Computed values

Compound  Case  Functional  Remark  Third-layer segregation energy between the dimer rows, referenced to the ninth layer, negative if favourable [eV]  ΔE(9→4) between dimer rows, negative when favorable [eV]  E(layer 4, under a dimer row) − E(layer 9) [eV]  Segregation energy to the 6th atomic layer from the 9th (negative = energetically favored) [eV]
clean 2×1 two-atomic-layer Ge film on Si(001)  neutral Bi atom on Si's site, surface cell area 2.36 nm²  HSE06-D3(BJ)//r2SCAN+rVV10  r2SCAN+rVV10 missed its lab check; its electronic state is in doubt; may include the trapping of the dopant's carrier; the reference's carrier lies at the surface, so it depends on that one's depth  -0.56  -0.34  -0.21  -0.20